CrVO₂Br₂ in Pmm2 by r2SCAN+U+rVV10 => formation energy -1.8 eV per atom
Pd₃Ge in Pm3̄m by DFT (r2SCAN) => formation energy -0.3 eV per atom
C₂₆H₃₁NO₃ in P1 by r2SCAN+rVV10 => formation energy -0.2 eV per atom
Li₃Ba₂GaBi₄ in P4̄m2 by r2SCAN+rVV10 => formation energy -0.8 eV per atom
C₁₄H₁₅NO₂ in P1̄ by r2SCAN+rVV10 => formation energy -0.1 eV per atom
BiAs₃ in R3̄m by r2SCAN+rVV10 => formation energy 0.0 eV per atom
YbIrO3 in Cmcm by DFT (r2SCAN) => formation energy -2.1 eV per atom
Ba₃GaBi₃ in Cmce by r2SCAN+rVV10 => formation energy -1.0 eV per atom